Simulation summary

Q: What does r2SCAN give for HfZr3NbN5 (space group I4mm)?
A: The lattice parameter a is 3.202 Å and the lattice constant c is 22.83 Å.

Q: What does r2SCAN give for Ce2SO3 (space group Pn-3m) (remark: doubtful: the cell and its end members may not have kept one structure)?
A: The energy relative to the composition-weighted average of CeO2 and CeS2 in their Fm-3m forms is 439 meV/atom.

Task: estimate the PBEsol result for Cu2ZnIn2Se4S (space group Cm).
Answer: aggregate shear-wave velocity V_S 2.095 km s⁻¹ and elastic Debye temperature θ_D 245.9 K

Q: What does PBEsol give for the V_Ti× defect (next to 6 Ga, 2 Ti and 4 Zn) in Ti5Zn2Ga5 (space group C2/m) (relative to the pure elements, supercell of 36 atoms)?
A: The ΔE_f is 2.21 eV.

Q: What does HISS give for MnFe2Ga (space group Immm)?
A: The total magnetic moment per atom is 2.27 μ_B/atom.

Q: What does MS0 give for the (100) face of In2Se5 (space group I4/m) (film 3.6 angstroms in thickness)?
A: The work function is 6.19 eV.

Q: What does SCAN+rVV10 give for the (110) face of Sr3NiAg (space group C2/m) (film 12.0 angstroms in thickness)?
A: The D(E) averaged from about 0.2 eV below to about 0.2 eV above E_F is 0.793 states/eV per atom.

Q: What does r2SCAN+SOC give for CsHg2GaSe4 (space group I222)?
A: The effective mass of electrons is 0.29 m_e.